Calculated properties

With SevenNet-l3i5 (machine-learned potential), we obtain for aluminum niobate [No. 65] (ε_[001] = +1%, uniaxial) a lowest zone-center optical phonon frequency (negative if imaginary) of -109.6 1/cm. Calculations on LiZnP [F-43m] with rSCAN yield a lowest zone-center optical phonon frequency (negative if imaginary) of 233.6 1/cm. With DFT (LDA), we obtain for GaBNP [No. 187] (cell parameters taken from AlBNP) a lowest zone-center optical phonon frequency (negative if imaginary) of 41.08 1/cm. With MACE-MPA-0 (machine-learned potential), we obtain for NiPdGe2Co4O8 [No. 12] a lowest zone-center optical phonon frequency (negative if imaginary) of -113.6 1/cm. With PBE+D3(BJ), we obtain for ordered W0.5Mo0.5S1.5Se0.5 [No. 156] (-1.5% (0001) biaxial strain) a lowest zone-center optical phonon frequency (negative if imaginary) of 32.39 1/cm, a relative permittivity εr (electronic contribution, averaged over directions) of 12.56 and an orientationally averaged refractive index in the long-wavelength limit of 3.544. With DFT (PBEsol), we obtain for a 2D form of zirconium disulfide (+1.5% in-plane biaxial strain) a lowest zone-center optical phonon frequency (negative if imaginary) of 154.5 1/cm. With GFN1-xTB (tight binding), we obtain for ordered PbSe0.5Te0.5 [No. 166] (-0.5% (0001) biaxial strain) a lowest zone-center optical phonon frequency (negative if imaginary) of -39.00 1/cm. With RPBE, we obtain for a 2D form of cobalt chloride a lowest zone-center optical phonon frequency (negative if imaginary) of 142.8 1/cm. Calculations on TiWSi4 [No. 38] with MACE-MPA-0 (machine-learned potential) (remark: doubtful: it relaxed to a cell whose proportions differ from the given one's by over 8%) yield a lowest zone-center optical phonon frequency (negative if imaginary) of 95.79 1/cm. With PET-OMat-S (machine-learned potential), we obtain for CuNi2AgAl4 [No. 123] a lowest zone-center optical phonon frequency (negative if imaginary) of 74.89 1/cm. Calculations on Y2OTe2 [P-6m2] with DFT (PBE) yield a lowest zone-center optical phonon frequency (negative if imaginary) of 29.32 1/cm. Calculations on CuBSe2 [No. 156] with PET-OMAD-S (machine-learned potential) yield a lowest zone-center optical phonon frequency (negative if imaginary) of 83.89 1/cm. With DFT (PBE), we obtain for LuAlP2 [No. 156] a lowest zone-center optical phonon frequency (negative if imaginary) of 86.48 1/cm. Calculations on SrHgPBr [No. 25] with r²SCAN+D3(BJ)-ATM yield a lowest zone-center optical phonon frequency (negative if imaginary) of 39.82 1/cm. Calculations on ordered Mg0.5Cd0.5Te [No. 123] (-1.5% uniaxial deformation along [001], cell otherwise fixed) with DFT (r2SCAN) yield a lowest zone-center optical phonon frequency (negative if imaginary) of 30.34 1/cm. Calculations on HfZr5N6 [P-6m2] with PET-OMat-S (machine-learned potential) yield a lowest zone-center optical phonon frequency (negative if imaginary) of 69.03 1/cm. With MACE-MPA-0 (machine-learned potential), we obtain for MgCdZnO3 [P3m1] (+0.5% biaxial strain in the (0001) plane) a lowest zone-center optical phonon frequency (negative if imaginary) of 32.37 1/cm. With GFN1-xTB (tight binding), we obtain for CoNi4Si10 [No. 166] a lowest zone-center optical phonon frequency (negative if imaginary) of -29.32 1/cm. With SevenNet-0 (machine-learned potential), we obtain for ordered HfSn0.5Ge0.5O4 [No. 8] a lowest zone-center optical phonon frequency (negative if imaginary) of -41.08 1/cm. Calculations on hcp Cu [P63/mmc] (+1% biaxial strain in the (0001) plane) with DFT (PBEsol) yield a lowest zone-center optical phonon frequency (negative if imaginary) of 112.3 1/cm. With DFT (PBEsol), we obtain for a sheet of MoSSe (+3% biaxial strain in its plane) a lowest zone-center optical phonon frequency (negative if imaginary) of 122.0 1/cm. With DFT (PBE), we obtain for anatase HfO2 [I41/amd] a lowest zone-center optical phonon frequency (negative if imaginary) of 114.4 1/cm. Calculations on C11b TaNi2 with EAM (force field) (remark: doubtful: it relaxed to a cell whose proportions differ from the given one's by over 8%) yield a lowest zone-center optical phonon frequency (negative if imaginary) of 172.3 1/cm. With DFT (LDA), we obtain for PbZnSe2 [P3m1] a lowest zone-center optical phonon frequency (negative if imaginary) of 20.91 1/cm.